## NaTa7Sn2C6 (R3m)
LDA results
ΔHf: -0.6 eV/atom

## Hf5As4 (I4/m)
r2SCAN results
atomic volume: 22 Å^3/atom

## TaNiP (Pnma)
PBEsol results
shear elastic modulus: 107 GPa
tensile modulus: 282 GPa

## NbIrPt6B (P4/mcc)
r2SCAN+rVV10 results
shear elastic modulus: 45 GPa
tensile modulus: 127 GPa

## BiIn2O3F3 (Pnma), interstitial H atom
the study of a defect in DD-RSH-CAM (on r2SCAN+rVV10's structures) results
DD-RSH-CAM donor level of Hi below the conduction band minimum: 1.06 eV
defect acceptor level above the VBM (DD-RSH-CAM): 4.63 eV
depth of the deepest CTL from the closest band edge (DD-RSH-CAM functional): 1.06 eV

## La11YRu36Si23C (Amm2)
r2SCAN results
mass per unit volume: 8.28 g/cm³
decomposition energy ΔEd (compound minus competing phases): 116 meV/atom
atomization energy per atom: 6.06 eV/atom
Fermi-level density of states: 0.35 per eV per atom

## Ca2FeGaO6 (P21/c), element: O
r2SCAN+U results
O vacancy formation energy E_vac at the surface: -0.74 eV

## LaY4Pd14 (P-1)
r2SCAN results
mass per unit volume: 9.55 g/cm³
decomposition energy ΔEd (compound minus competing phases): 42 meV/atom
atomization energy per atom: 4.93 eV/atom
Fermi-level density of states: 0.26 per eV per atom

## ZnSnP2 (R-3m)
r2SCAN+rVV10 results
ΔHf: -0.1 eV/atom
experimental value: ZnSnP2 (I-42d): formation enthalpy = -86.6 kJ/mol

## Na3SbTe3 (P213)
r2SCAN+rVV10 results
net magnetization: 0.0 μB/atom

## Ag2Pt2Ti2O9 (P-3c1)
r2SCAN results
mass per unit volume: 7.73 g/cm³
decomposition energy ΔEd (compound minus competing phases): 60 meV/atom
atomization energy per atom: 5.02 eV/atom

## MgRe2N4 (Cmc21)
r2SCAN results
net magnetization: 0.0 μB/atom

## As2P9 (C2/c)
HSE06 results
calculated VBM–CBM gap: 1.9 eV

## half-Heusler MgPdSb
r2SCAN+rVV10 results
shear elastic modulus: 33 GPa
tensile modulus: 88 GPa

## BaTe2O7 (P212121)
r2SCAN results
atomic volume: 16 Å^3/atom

## Ti2Co3Ni3 (P63/mmc)
r2SCAN results
mass per unit volume: 8.11 g/cm³
decomposition energy ΔEd (compound minus competing phases): 35 meV/atom
atomization energy per atom: 4.99 eV/atom
Fermi-level density of states: 0.54 per eV per atom